1. amorphous SiO2 with 4.1 OH per nm², reaction O-H* + SiMe3Cl → O-SiMe3* + HCl (first ligand exchange), 1.45 nm² cell: r2SCAN+rVV10 (remark: one patch of a glass that a learned potential made; the reference surface relaxed to a lower form) Bader charge of the reacting O atom at the transition state -1.54 e, Bader charge of the reacting H atom at the transition state 0.67 e, Bader charge of the reacting Si atom at the transition state 2.90 e, Bader charge of the reacting Cl atom at the transition state -0.73 e